- monoclinic ZrO$_2$, tellurium replacing oxygen, charge +1, spin 1/2, on the O site with 3 Zr at a mean 2.09 Å, about C1 symmetry, nucleus: Te with 2 O at 2.40 to 2.64 Å and 4 Zr at 2.60 to 2.96 Å, part of the defect and with the most spin: HSE06 (remark: this charge is never the stable one; the isotropic part lacks core polarization; in a test radical the isotropic part was over 25% off the all-electron value) ¹²⁵Te isotropic hyperfine parameter a -184 MHz, anisotropic ¹²⁵Te hyperfine constant b (A∥ = a + 2b) -700 MHz